Simulation summary

Compound & Symmetry & Functional & Theoretical density [g/cm³] & Average nearest-neighbor distance [Å] & Unit-cell edge length a [Å] & Unit-cell parameter c [Å] & Average nearest-neighbor distance at the 6-coordinate Zr site [Å] \\
\hline
ZrErC2 & No. 166 & DFT (PBEsol) & 8.593 & 2.367 & 3.363 & 16.73 & 2.344 \\